[r2SCAN with a full core hole] InGaZnO4 in the amorphous phase, O atom (neighbours Ga at 1.85 Å (which has 4 O), Zn at 2.11 Å (4 O), Zn at 2.14 Å (4 O), In at 2.17 Å (6 O)), defect-free quenched configuration #2, spectral broadening 1 eV, measured ZnO peak used as the energy calibration standard (remark: not checked against measurements; a learned potential made the glass): peak cross-section of the O K-edge absorption (1st of 2 peaks) = 1.31 Mb, peak cross-section of the O K-edge absorption (2nd of 2 peaks) = 0.85 Mb